Task: estimate the RPBE result for Ag diffusion along the (10-12)[1-210] symmetric tilt grain boundary in hcp Ru (remark: the same calculation in r2SCAN missed its lab check).
Answer: E_seg relative to the most stable bulk Ru site (negative = bound) -0.62 eV